crystal & space group & system & method & remark & maximum saddle-point energy along the path, referenced to the guest atom on a substitutional site [eV] \\
\hline
Ta & No. 136 & zinc hopping between interstitial positions & DFT-r2SCAN & this method missed its lab check & 3.70 \\